Calculated properties

With r2SCAN meta-GGA, we obtain for ErNiSi3 (erbium nickel silicide) (space group Cmmm) a nearest neighbours (Ni–Si) of 2.24 Å and a nearest neighbours (Er–Si) of 2.95 Å.

With r2SCAN meta-GGA, we obtain for CdPaTaO6 (cadmium protactinium tantalum oxide) (space group P-31c) a nearest neighbours (Ta–O) of 1.99 Å, a nearest neighbours (Pa–O) of 2.18 Å and a nearest neighbours (Cd–O) of 2.37 Å.

Calculations on Ta6Cu8Be15 intermetallic (space group Fm-3m) with r2SCAN meta-GGA yield a states at the Fermi level per eV per atom of its element (Ta 5d) of 0.48 and a states at the Fermi level per eV per atom of its element (Cu 3d) of 0.084.

Calculations on C20H40CoN4O12 (space group P-1) with r2SCAN+rVV10 yield a hole mass (along c) of 16 m_e.